Calculated properties

LiSr4CuO4(CO3)2 in Amm2 | hybrid DFT (HSE06) | calculated band gap including spin-orbit coupling 2.73 eV
In4SnS8 in R3m, temperature: 600, carriers: holes, doping: 19 | r2SCAN's bands with HSE06's correction to the gap (with spin-orbit coupling) | calculated band gap including spin-orbit coupling 1.33 eV [measured: In4SnS8 (cubic, Fd-3m): optical gap = 2.08 eV (powder, 298 K, diffuse reflectance Tauc plot)]